When Rh2Pt (No. 71) is calculated with DFT (r2SCAN), the net transport spin polarization along the majority-spin direction is 0.00 %, the ħω_p (minimum over directions) is 8.34 eV, the maximum plasma frequency over all directions is 8.77 eV, the electron mean free path–resistivity product λρ_0 is 3.7 10⁻¹⁶ Ω m², the (ρλ)_min (best transport axis) is 3.5 10⁻¹⁶ Ω m² and the (ρλ)_max (worst axis) is 3.9 10⁻¹⁶ Ω m².
We ran hybrid DFT (HSE06) on TiGeO4 (No. 13) and found that its ΔHf is -2.41 eV atom⁻¹.
We ran r2SCAN, from the optical spectrum on MgScS2 (No. 227) and found that its plasma frequency ωp of the free electrons is 3.51 eV.
We ran r2SCAN+U on Y2NiGeO6 (P21/c) and found that its volume per atom is 10.9 A^3/atom.